the aqueous cleavage of the Si-Si bond of Si(SiH3)2(OH)-SiH3 (a cluster model of silicon) by water (helped by F⁻), 3 further explicit waters, etchant at 1 mol/L, direct path with no adduct / B3LYP-D4/C-PCM (remark: this method missed its lab check) / increase in Gibbs energy at 25 °C across the pair of points setting the barrier in ωB97M-V: 93.9 kJ/mol
aqueous cleavage of the Si-Si bond of Si(SiH3)(PH2)(OH)-SiH3 (a cluster model of silicon with phosphorus) by HF, 3 added explicit waters, c(etchant) = 1 mol/L, along the associative path / B3LYP-D4/C-PCM (remark: this method missed its lab check) / increase in Gibbs energy at 25 °C across the pair of points setting the barrier in ωB97M-V: 109.4 kJ/mol
Si-N bond-breaking step in wet etching of hydrogen-rich nitride or polysilazane by aqueous HF2⁻ (cluster model SiH(NH2)2-NHSiH3), 3 added explicit waters, c(etchant) = 1 mol/L, along the associative path / B3LYP-D4/C-PCM (remark: this method missed its lab check; probably overstates the barrier, as another protonated group would leave first; ωB97M-V's Si-N barriers are far below those from measured etch rates) / increase in Gibbs energy at 25 °C across the pair of points setting the barrier in ωB97M-V: 69.8 kJ/mol
Si(NH2)2F-NHSiH3 + H2O reaction in aqueous solution (Si–N cleavage, silicon nitride cluster model), no further explicit waters, etchant at 1 mol/L, associative path / B3LYP-D4/C-PCM (remark: this method missed its lab check; probably overstates the barrier, as another protonated group would leave first; ωB97M-V's Si-N barriers are far below those from measured etch rates) / increase in Gibbs energy at 25 °C across the pair of points setting the barrier in ωB97M-V: 112.2 kJ/mol
aqueous cleavage of the Si-O bond of Si(OH)2(O⁻)-OSiH3 (a cluster model of SiO2 in an alkali) by H3PO4, 3 added explicit waters, c(etchant) = 1 mol/L, along the associative path / B3LYP-D4/C-PCM (remark: this method missed its lab check) / increase in Gibbs energy at 25 °C across the pair of points setting the barrier in ωB97M-V: 75.1 kJ/mol
water-induced Si–O bond scission in aqueous Si(OSiH3)2F-OSiH3 (a molecular model of SiO2), extra explicit H2O: 3, medium: pure water, mechanism: associative / B3LYP-D4/C-PCM (remark: this method missed its lab check) / increase in Gibbs energy at 25 °C across the pair of points setting the barrier in ωB97M-V: 72.8 kJ/mol
aqueous oxidation of the Si-Si bond of SiH2-SiH2 in the ring SiH2(SiH2)3 (a cluster model of amorphous silicon) by H2O2, 3 additional explicit water molecules, 1 M etchant, single-step oxidation / B3LYP-D4/C-PCM (remark: this method missed its lab check) / increase in Gibbs energy at 25 °C across the pair of points setting the barrier in ωB97M-V: 109.5 kJ/mol
cleavage of the Si–O bond of SiH3-OH by F⁻ in water, 3 added explicit waters, c(etchant) = 1 mol/L, along the associative path / B3LYP-D4/C-PCM (remark: this method missed its lab check; rough, as its top isn't a saddle) / increase in Gibbs energy at 25 °C across the pair of points setting the barrier in ωB97M-V: 84.9 kJ/mol
Ge–N bond scission by HF(aq) in the Ge(OH)3-NHGe(OH)3 cluster model of an oxidized Ge nitride surface, 3 added explicit waters, c(etchant) = 1 mol/L, along the associative path / B3LYP-D4/C-PCM (remark: this method missed its lab check) / increase in Gibbs energy at 25 °C across the pair of points setting the barrier in ωB97M-V: 21.9 kJ/mol
the aqueous cleavage of the Si-Ge bond of Si(OSiH3)(GeH3)2-GeH3 (a cluster model of SiGe under its native oxide) by OH⁻, 3 further explicit waters, etchant at 1 mol/L, associative path / B3LYP-D4/C-PCM (remark: this method missed its lab check; rough, as its top isn't a saddle; ωB97M-V's barriers for Ge and SiGe are far above those from measured etch rates) / increase in Gibbs energy at 25 °C across the pair of points setting the barrier in ωB97M-V: 36.2 kJ/mol
acidic hydrolysis of [B(OH)3-F]⁻ at the B-F bond by H3O⁺(aq), dissociative route in 1 M etchant with 3 extra explicit solvent waters / B3LYP-D4/C-PCM (remark: this method missed its lab check) / increase in Gibbs energy at 25 °C across the pair of points setting the barrier in ωB97M-V: 33.0 kJ/mol
reaction of the OH⁻ anion with Al(OH)2(H2O)–SbH2 (model compound for AlSb) that cleaves the Al–Sb linkage in water, reactants plus 3 explicit H2O, etchant conc. 1 M, hydrolysis route / B3LYP-D4/C-PCM (remark: this method missed its lab check; the metal has fewer neighbors than in many solids, so may react far more easily than its film; the metal may hold too few waters; ωB97M-V's barriers on metals are below measured ones) / increase in Gibbs energy at 25 °C across the pair of points setting the barrier in ωB97M-V: 3.1 kJ/mol
Ge–Ge bond-breaking reaction between water and Ge(GeH3)(OH)2-GeH3 (a cluster representing germanium) under aqueous conditions with NH3 as the assisting species, 3 added explicit waters, c(etchant) = 1 mol/L, along the associative path / B3LYP-D4/C-PCM (remark: this method missed its lab check; ωB97M-V's barriers for Ge and SiGe are far above those from measured etch rates) / increase in Gibbs energy at 25 °C across the pair of points setting the barrier in ωB97M-V: 102.1 kJ/mol
water-induced Ga–As bond scission in aqueous Ga(OH)2(H2O)-AsH2 (a molecular model of GaAs), no further explicit waters, etchant at 1 mol/L, hydrolysis / B3LYP-D4/C-PCM (remark: this method missed its lab check; the metal has fewer neighbors than in many solids, so may react far more easily than its film; the metal may hold too few waters; ωB97M-V's barriers on metals are below measured ones) / increase in Gibbs energy at 25 °C across the pair of points setting the barrier in ωB97M-V: 85.6 kJ/mol
the aqueous cleavage of the Ge-Sn bond of Ge(OH)3-SnH3 (a cluster model of GeSn) by water, 3 further explicit waters, in pure water, associative path / B3LYP-D4/C-PCM (remark: this method missed its lab check) / increase in Gibbs energy at 25 °C across the pair of points setting the barrier in ωB97M-V: 141.6 kJ/mol
the aqueous oxidation of the Ga-P bond of Ga(OH)2(H2O)-PH2 (a cluster model of GaP) by Br2, 3 further explicit waters, etchant at 1 mol/L, multistep oxidation / B3LYP-D4/C-PCM (remark: this method missed its lab check; rough, as its top isn't a saddle; the metal has fewer neighbors than in many solids, so may react far more easily than its film; the metal may hold too few waters; ωB97M-V's barriers on metals are below measured ones) / increase in Gibbs energy at 25 °C across the pair of points setting the barrier in ωB97M-V: -1.7 kJ/mol
NH3-assisted H2O2 oxidation of the Si-Si bond of the Si model cluster SiH(SiH3)2-SiH3 in aqueous solution, 3 extra waters included explicitly, relative to the preassociated etchant at 1 M, multistep oxidation path / B3LYP-D4/C-PCM (remark: this method missed its lab check) / increase in Gibbs energy at 25 °C across the pair of points setting the barrier in ωB97M-V: 87.4 kJ/mol
the aqueous cleavage of the Si-N bond of Si(OH)3-N(SiH3)2 (a cluster model of silicon nitride) by H2PO4⁻, 3 further explicit waters, etchant at 1 mol/L, associative path / B3LYP-D4/C-PCM (remark: this method missed its lab check; ωB97M-V's Si-N barriers are far below those from measured etch rates) / increase in Gibbs energy at 25 °C across the pair of points setting the barrier in ωB97M-V: 69.3 kJ/mol
the aqueous cleavage of the Ge-Ge bond of GeH(OH)2-GeH3 (a cluster model of germanium) by F⁻, 3 further explicit waters, etchant at 1 mol/L, associative path / B3LYP-D4/C-PCM (remark: this method missed its lab check; ωB97M-V's barriers for Ge and SiGe are far above those from measured etch rates) / increase in Gibbs energy at 25 °C across the pair of points setting the barrier in ωB97M-V: 135.4 kJ/mol
the aqueous cleavage of the In-N bond of [In(OH)3-NH2]⁻ (a cluster model of InN in an alkali) by H2O2 (keeping its O-O bond), 3 further explicit waters, etchant at 1 mol/L, a path on which the metal first binds the new group / B3LYP-D4/C-PCM (remark: this method missed its lab check; the metal has fewer neighbors than in many solids, so may react far more easily than its film; the metal may hold too few waters; ωB97M-V's barriers on metals are below measured ones) / increase in Gibbs energy at 25 °C across the pair of points setting the barrier in ωB97M-V: 34.8 kJ/mol
aqueous cleavage of the Si-O bond of Si(OSiH3)2(SiH3)-OSiH3 (a cluster model of silicon's native oxide) by OH⁻, 3 added explicit waters, c(etchant) = 1 mol/L, along the associative path / B3LYP-D4/C-PCM (remark: this method missed its lab check) / increase in Gibbs energy at 25 °C across the pair of points setting the barrier in ωB97M-V: 58.2 kJ/mol
scission of the Si-N bond of Si(NH2)3-NH2 (a Si3N4 model cluster) by H2PO4⁻ in aqueous solution, 3 added explicit waters, c(etchant) = 1 mol/L, along the associative path / B3LYP-D4/C-PCM (remark: this method missed its lab check; ωB97M-V's Si-N barriers are far below those from measured etch rates) / increase in Gibbs energy at 25 °C across the pair of points setting the barrier in ωB97M-V: 33.2 kJ/mol
Si-N bond breaking by H3PO4(aq) in SiCN modeled as a Si(CH3)3-NHSiH3 cluster, 3 extra explicit H2O, [etchant] = 1 M, direct route, no adduct / B3LYP-D4/C-PCM (remark: this method missed its lab check; ωB97M-V's Si-N barriers are far below those from measured etch rates) / increase in Gibbs energy at 25 °C across the pair of points setting the barrier in ωB97M-V: 57.1 kJ/mol
aqueous cleavage of the Si-N bond of Si(SiH3)(NH2)2-NHSiH3 (a cluster model of silicon-rich nitride) by HF2⁻, 3 added explicit waters, c(etchant) = 1 mol/L, along the associative path / B3LYP-D4/C-PCM (remark: this method missed its lab check; probably overstates the barrier, as another protonated group would leave first; ωB97M-V's Si-N barriers are far below those from measured etch rates) / increase in Gibbs energy at 25 °C across the pair of points setting the barrier in ωB97M-V: 84.2 kJ/mol
Si-Ge oxidation reaction of SiH2(OH)-Ge(SiH3)3 (a molecular model of SiGe) with aqueous peroxyacetic acid, with 3 extra water molecules treated explicitly, 1 mol L⁻¹ etchant, oxidation via a multistep mechanism / B3LYP-D4/C-PCM (remark: this method missed its lab check; ωB97M-V's barriers for Ge and SiGe are far above those from measured etch rates) / increase in Gibbs energy at 25 °C across the pair of points setting the barrier in ωB97M-V: 68.3 kJ/mol
Ge–O bond scission in GeCl(OH)2-OGeH3, a molecular model of GeO2, via acidic hydrolysis with H3O⁺ in water, 3 added explicit waters, c(etchant) = 1 mol/L, along the associative path / B3LYP-D4/C-PCM (remark: this method missed its lab check) / increase in Gibbs energy at 25 °C across the pair of points setting the barrier in ωB97M-V: 50.3 kJ/mol
the aqueous oxidation of the Ge-Si bond of GeH(OH)2-SiH3 (a cluster model of SiGe) by HO2⁻, 3 further explicit waters, etchant at 1 mol/L, multistep oxidation / B3LYP-D4/C-PCM (remark: this method missed its lab check; ωB97M-V's barriers for Ge and SiGe are far above those from measured etch rates) / increase in Gibbs energy at 25 °C across the pair of points setting the barrier in ωB97M-V: 18.5 kJ/mol
attack by H2O2, with retention of its O–O bond, that ruptures the Ge–O bond of a Ge(OH)F2-OGe(OH)3 cluster representing GeO2 in aqueous medium, 3 added explicit waters, c(etchant) = 1 mol/L, along the associative path / B3LYP-D4/C-PCM (remark: this method missed its lab check) / increase in Gibbs energy at 25 °C across the pair of points setting the barrier in ωB97M-V: 37.8 kJ/mol
aqueous oxidation of the Si-H bond of SiH(SiH3)2-H (a cluster model of silicon) by H2O2 with HF, +3 explicit H2O, [preassociated etchant] = 1 M, one-step oxidation / B3LYP-D4/C-PCM (remark: this method missed its lab check; B3LYP-D4 and ωB97M-V disagree, so the saddle may be misplaced) / increase in Gibbs energy at 25 °C across the pair of points setting the barrier in ωB97M-V: 125.6 kJ/mol
Si–N bond rupture upon H3PO4 attack on the silicon nitride model compound Si(OH)3-NH2 in aqueous media, 3 added explicit waters, c(etchant) = 1 mol/L, along the associative path / B3LYP-D4/C-PCM (remark: this method missed its lab check; ωB97M-V's Si-N barriers are far below those from measured etch rates) / increase in Gibbs energy at 25 °C across the pair of points setting the barrier in ωB97M-V: 18.1 kJ/mol
reaction of the NH2O⁻ anion with Si(OSiH3)F2–OSiH3 (model compound for SiO2) that cleaves the Si–O linkage in water, 3 added explicit waters, c(etchant) = 1 mol/L, along the associative path / B3LYP-D4/C-PCM (remark: this method missed its lab check) / increase in Gibbs energy at 25 °C across the pair of points setting the barrier in ωB97M-V: 75.0 kJ/mol
Si–N bond rupture upon HF attack on the silicon nitride model compound Si(OH)2F-NHSiH3 in aqueous media, 3 added explicit waters, c(etchant) = 1 mol/L, along the associative path / B3LYP-D4/C-PCM (remark: this method missed its lab check; ωB97M-V's Si-N barriers are far below those from measured etch rates) / increase in Gibbs energy at 25 °C across the pair of points setting the barrier in ωB97M-V: 45.1 kJ/mol